Simulation summary

Mn-Pt-Li compound MnPt₂Li in Fm3̄m; r²SCAN (remark: not the ground state); net magnetic moment: 1.13 μB/atom
Mg-Co-Ir-Sn compound MgCoIrSn in F4̄3m, (110)-plane biaxial strain: +3%, cell clamped out of plane; PBEsol+DMFT; largest lasting moment of a d shell in the paramagnet: 0.584 μB; largest instantaneous moment of a d shell: 1.459 μB; mass enhancement of the quasiparticles: 2.104
HgPb₃S₃Se in Pmmm; HSE03; calculated band gap: 0.00 eV
B2 TiRu, under uniaxial strain of -1% in the [111] direction; r²SCAN; density of states within about 0.2 eV of the Fermi level: 0.232 states/eV per atom; mean Fermi velocity: 6.990 10⁵ m/s; energy relative to the unstrained cell: 1.168 meV/atom; uniaxial stress, positive in tension: -2.402 GPa